{"formula": "InMe3 adsorbed on bare diamond(100), with symmetric dimers (2×1)", "case": "coverage 0.99 per nm², reacted: split into InCH3 (on C) and 2 × CH3 (on C), 2 In-C bonds opened", "xc": "r2SCAN+rVV10", "net atomic (Bader) charge on the original adsorbate atoms [e]": 0.89, "adsorption-induced vacuum level shift [eV]": -1.22}